Computed values

* K2Na2SiO4 (C2/m): r2SCAN-L calculated lowest direct band-gap energy E_dir 0.738 eV
* LaVO4 (P4/nbm), at 1.5 GPa: SCAN+rVV10 calculated lowest direct band-gap energy E_dir 2.917 eV
* ordered Cd₀.₂Zn₀.₈S₀.₆Te₀.₄ (R3m), pressure: 4 GPa: HSE12s calculated lowest direct band-gap energy E_dir 1.401 eV
* HgPb3S3Se (R3m): HSE06 calculated lowest direct band-gap energy E_dir 1.057 eV
* Al₃P₂Sb (I4̄m2), ε_biax = +1% in the (001) plane: PBEsol calculated lowest direct band-gap energy E_dir 1.105 eV
* ordered Sn₀.₂₅Ge₀.₅Si₀.₂₅S₂ (P4̄): HISS calculated lowest direct band-gap energy E_dir 4.318 eV
* ordered In₀.₅Ga₀.₂₅Al₀.₂₅As (Cm): PBEsol (remark: doubtful: the gap is so narrow that the bands may be crossed or inverted) calculated lowest direct band-gap energy E_dir 0.121 eV
* Ag₂CuSbS₄ (I4̄), using the Ag₂CuAsS₄ cell parameters: HSE12 calculated lowest direct band-gap energy E_dir 1.562 eV
* Ba₂ScO₃F (P4/nmm): HSE06 calculated lowest direct band-gap energy E_dir 5.248 eV
* sodium metaborate (NaBO₂) (Cmc2₁): HSE06 calculated lowest direct band-gap energy E_dir 5.911 eV
* scheelite zirconium germanate, ε_biax = +0.8% in the (100) plane: HSE06 calculated lowest direct band-gap energy E_dir 5.949 eV, strain energy per atom 1.579 meV per atom, mean in-plane stress (negative in compression) 3.000 GPa
* BeZnGeSiAs₄ (I4̄): HSE03 calculated lowest direct band-gap energy E_dir 1.670 eV
* InAlAsSb (Pmm2), at 1 GPa: GLLB-SC calculated lowest direct band-gap energy E_dir 0.718 eV
* Ba2AlTaO6 (Fm-3m): SCAN calculated lowest direct band-gap energy E_dir 4.038 eV
* PbHg₂TeSSe (P2₁): HSE06 calculated lowest direct band-gap energy E_dir 1.984 eV
* LiHgBiF₆ (P3), -0.5% [0001] uniaxial strain: HSE06 calculated lowest direct band-gap energy E_dir 5.494 eV
* ordered Ga₀.₂Al₀.₈N (Imm2), +1% [100] uniaxial strain: HSE06 calculated lowest direct band-gap energy E_dir 4.451 eV
* Ba3Mg2Cu2As4 (P-3m1): HSE06 calculated lowest direct band-gap energy E_dir 1.218 eV
* tetragonal barium peroxide, -1.5% [110] uniaxial strain: HSE06 calculated lowest direct band-gap energy E_dir 3.814 eV, strain energy per atom 1.559 meV per atom, uniaxial stress σ (positive in tension) -2.039 GPa
* Ca₄Ta₂O₉ (P6₃/m): HSE06 calculated lowest direct band-gap energy E_dir 6.346 eV
* ordered AlP₀.₄As₀.₆ (I4̄m2): PBE0 calculated lowest direct band-gap energy E_dir 2.906 eV
* Mg2CdZnO4 (Cm), +0.5% biaxial strain in the (001) plane: HSE06 calculated lowest direct band-gap energy E_dir 2.954 eV
* ordered Cs₀.₅Rb₀.₅Al₀.₅In₀.₅O₂ (P2/m): HSE06 calculated lowest direct band-gap energy E_dir 4.088 eV
* CdSnPAs (I212121), -1% biaxial strain in the (100) plane: HISS calculated lowest direct band-gap energy E_dir 1.178 eV, strain energy per atom 1.510 meV per atom, mean in-plane stress (negative in compression) -0.933 GPa